Compound & Symmetry & Theory & Remark & Hole conductivity effective mass (directional harmonic mean) [m₀] \\
\hline
HfWO5 & I4mm & LDA+U & doubtful & 1.544 \\